## intermetallic CaEu2Ag2 (010) surface (Cmmm, no. 65)
RPBE results
remark: on the Ca side of (010), next to Ca and Eu
dissociation barrier of adsorbed N2 (RPBE): 1.50 eV
final-state energy E_FS for N2 dissociation (adjacent fragments, RPBE): -2.38 eV

## intermetallic Sc2Co3Ga (0001) surface (P6_3/mmc, no. 194)
RPBE results
remark: on the second side of (0001), next to Co and Sc
dissociation barrier of adsorbed N2 (RPBE): 0.50 eV
final-state energy E_FS for N2 dissociation (adjacent fragments, RPBE): -1.80 eV

## ScCoSi (scandium cobalt silicide) (P4/nmm, no. 129), (001)-oriented surface
RPBE results
remark: on (001), next to Sc and Si
dissociation barrier of adsorbed N2 (RPBE): 0.62 eV
DFT-RPBE transition state energy for dissociative chemisorption of N2: 0.31 eV

## Li4BaZn (Pmmm), (010) surface
RPBE results
remark: on the LiBa side of (010), next to Ba and Li
dissociation barrier of adsorbed N2 (RPBE): 1.05 eV
DFT-RPBE transition state energy for dissociative chemisorption of N2: -0.27 eV
final-state energy E_FS for N2 dissociation (adjacent fragments, RPBE): -1.25 eV

## YCoAl (Pnma), (101) surface
RPBE results
remark: on (101), next to Co and Y
dissociation barrier of adsorbed N2 (RPBE): 1.01 eV
DFT-RPBE transition state energy for dissociative chemisorption of N2: -0.07 eV
final-state energy E_FS for N2 dissociation (adjacent fragments, RPBE): -0.79 eV

## intermetallic CaGdTl2 (100) surface (P4/mmm, no. 123)
RPBE results
remark: on the GdTl side of (100), next to Ca and Gd
dissociation barrier of adsorbed N2 (RPBE): 0.82 eV
DFT-RPBE transition state energy for dissociative chemisorption of N2: 0.17 eV

## Lu6Y6Ni2CuGa3Ge6 (001) surface (P2_1/m, no. 11)
RPBE results
remark: on (001), next to Cu and Y
dissociation barrier of adsorbed N2 (RPBE): 1.08 eV
DFT-RPBE transition state energy for dissociative chemisorption of N2: -0.24 eV

## CeCo3B2 (cerium cobalt boride) (P6/mmm, no. 191), (10-11)-oriented surface
RPBE results
remark: on (10−11), next to B, Ce and Co
dissociation barrier of adsorbed N2 (RPBE): 0.12 eV
final-state energy E_FS for N2 dissociation (adjacent fragments, RPBE): -2.23 eV